Compound & System & Functional & Remark & Pair potential V(r) at r = 0.6 Å [eV] & Pair potential V(r) at r = 0.7 Å [eV] & Pair potential V(r) at r = 0.8 Å [eV] & Pair potential V(r) at r = 0.9 Å [eV] & Pair potential V(r) at r = 1 Å [eV] & Pair potential V(r) at r = 1.1 Å [eV] \\
\hline
an isolated pair of neutral Mn and Ag atoms & lowest electronic state found, relative to the separate atoms & scalar-relativistic LDA & not checked against measurements & 1017.7 & 560.1 & 325.5 & 197.9 & 123.9 & 79.20 \\